Simulation summary

Calculations on cleavage of the CF₂Br–H bond in gas-phase CHF₂Br with PBE0-D3(BJ)//ωB97X-D3(BJ) (remark: not checked against measurements) yield a bond dissociation energy at 0 K of 4.08 eV.
Calculations on Heusler Pd₂HfAl (Fm3̄m) (r2SCAN-relaxed structure) with r²SCAN (remark: the lattice has imaginary phonons at 295 K in one or more functionals) yield a product ρλ of resistivity and mean free path (constant mean free path) of 11.1 ×10⁻¹⁶ Ω m².
Calculations on an O vacancy near the interface of amorphous HfO2 on amorphous In2O3 (5.4 Å into the amorphous HfO2 from interface 1, total charge +1, reaction: H in the O vacancy → the vacancy + H on a nearby anion) with r²SCAN (remark: one path at one site in one model; the products have a lower arrangement; only H's modes are counted; not checked against measurements) yield a zero-point correction to the forward barrier (with hydrogen) of -0.037 eV, a zero-point correction to the forward barrier (with deuterium) of -0.026 eV, a zero-point correction to the reverse barrier (with hydrogen) of -0.153 eV, a zero-point correction to the reverse barrier (with deuterium) of -0.108 eV, a zero-point correction to the reaction energy (with hydrogen) of 0.117 eV and a zero-point correction to the reaction energy (with deuterium) of 0.083 eV.
Calculations on an unsupported 2-cation-layer ZrO₂ (110) slab cleaved from the tetragonal P42/nmc phase (hkl for a 3.6 × 3.6 × 5.2 Å cell, adsorbate-free, in-plane cell optimized, symmetry enforced, areas quoted as cleaved) with r²SCAN on r²SCAN+rVV10 geometries (remark: not checked against measurements; the film left that phase as it relaxed, and what it became depends on the search) yield an excess energy per surface area (mean of both faces, relative to the crystal) of 2.260 J/m², an energy relative to the bulk monoclinic (P21/c) phase of 1945.7 meV per cation and a magnitude of the difference between its faces' vacuum levels of 0.00 eV.
With PBE0-D3(BJ)//ωB97X-D3(BJ), we obtain for the gas-phase dissociative electron attachment e⁻ + Ni(MeCp)H → NiH + MeCp⁻ (remark: not checked against measurements) a thermochemical threshold energy at 0 K of 1.20 eV.
With r²SCAN+rVV10, we obtain for a freestanding Ga₂O₃ membrane with (2̄01) faces and 6 cation layers, taken from the β polymorph (C2/m) (2×1 slab with NH₃ adsorbed on both sides, 1 per 45 Å² on each, indexed to a 12.2 × 3.0 × 5.8 Å cell) (remark: not checked against measurements; sensitive to the arrangement of H) a mean bond length of NH2 bound to 2 cations (at the face with the lower vacuum level) of 2.04 Å, a mean Bader charge of NH2 bound to 2 cations (at the face with the lower vacuum level) of -0.51 e, a mean bond length of O bound to 2 cations (at the face with the lower vacuum level) of 1.82 Å, a mean Bader charge of O bound to 2 cations (at the face with the lower vacuum level) of -1.27 e, a mean bond length of O bound to 3 cations (at the face with the lower vacuum level) of 1.90 Å and a mean Bader charge of O bound to 3 cations (at the face with the lower vacuum level) of -1.29 e.
With HISS + transition-state theory with r²SCAN prefactors, we obtain for interstitial H in amorphous In-Ga-Zn oxide (In:Ga:Zn = 3:1:2) (168-atom sample no. 4) (remark: a learned potential made the glass; the activation energy is too high, to judge by measurements) an activation energy of the defect's diffusivity (charge +1, 100 to 400 °C) of 1.25 eV and a log10 of the diffusivity's Arrhenius prefactor in cm²/s (charge +1, 100 to 400 °C) of -0.9.
With HSE06, we obtain for the point defect Mgᵢ in CuAu-I GaAlAs₂ (ordered alloy) a distance from the Mg atom to its nearest neighbour, As (charge +2) of 2.52 Å.
Calculations on the reaction (CH3)2NNH2* + O* → CH3N(CH2)NH2* + OH* on W(110) with harmonic transition-state theory on r²SCAN+rVV10//rev-vdW-DF2 (remark: the same calculation in rev-vdW-DF2 missed its lab check on barriers) yield a log10 of the forward rate constant in s⁻¹ (200 °C, per site at unit coverages) of -1.8, a log10 of the forward rate constant in s⁻¹ (300 °C, per site at unit coverages) of 0.7, a log10 of the forward rate constant in s⁻¹ (400 °C, per site at unit coverages) of 2.4 and a log10 of the backward rate constant in s⁻¹ (300 °C, per site at unit coverages) of 3.7.
Calculations on the surface step with line direction [001] on the (110) plane of Mo (Im3̄m) (no reconstruction, monolayer-high, from the (750) vicinal surface with 13.3 Å wide terraces) with PBEsol (remark: such dipoles came out smaller than the few measured ones) yield a step dipole moment per period (positive if it lowers the work function) of 0.253 D.
With r²SCAN + defect scattering theory, we obtain for Ru on Si's site in TiSi2 (Fddd) (with a the shortest axis and c the longest) (remark: not checked against measurements) a residual resistivity in the dilute limit (averaged over directions) of 30.9 μΩ cm per at.%, a residual resistivity in the dilute limit (along a) of 30.5 μΩ cm per at.%, a residual resistivity in the dilute limit (along b) of 26.7 μΩ cm per at.% and a residual resistivity in the dilute limit (along c) of 35.5 μΩ cm per at.%.
Calculations on the aqueous conversion of [Zn(C7H6N2)(H2O)5]²⁺ (octahedral, singlet, ligand bound by 1 ring N, protonated at ring N) to [Zn(C7H6N2)(H2O)3]²⁺ (tetrahedral, singlet, ligand bound by 1 ring N, protonated at ring N) (balanced by liquid water; ligand, in any protonation state: benzimidazole) with ωB97M-V/SMD//B3LYP-D4 with no outer waters (remark: not checked against measurements) yield a standard Gibbs energy change at 25 °C of 17.9 kJ/mol.